Calculated properties

At the DFT (r2SCAN) level, maslovite (BiPtTe) shows a total magnetic moment per atom of 0.00 μB per atom.

At the DFT (r2SCAN) level, LuIrBe (space group P63/mmc) shows a total magnetic moment per atom of 0.00 μB per atom.

At the r²SCAN+rVV10 level, BaZn2Sb2 (space group Pnma) shows a total magnetic moment per atom of 0.00 μB per atom.

At the DFT (r2SCAN) level, TiNiSi-type TiPtGe shows a total magnetic moment per atom of 0.00 μB per atom.

At the r²SCAN+rVV10 level, Bi$_2$Ge$_7$Te$_{10}$ (space group R$\bar{3}$m, No. 166) shows a total magnetic moment per atom of 0.00 μB per atom.

According to hybrid DFT (HSE06), Cs$_3$Ag$_3$Sb$_2$ (space group R$\bar{3}$m, No. 166) has a total magnetic moment per atom of 0.00 μB per atom.

According to DFT (r2SCAN), LiBH$_4$ (space group P6$_3$mc, No. 186) has a total magnetic moment per atom of 0.00 μB per atom.

At the r²SCAN+rVV10 level, MgGaSe$_2$Br (space group I$\bar{4}$2d, No. 122) shows a total magnetic moment per atom of 0.00 μB per atom.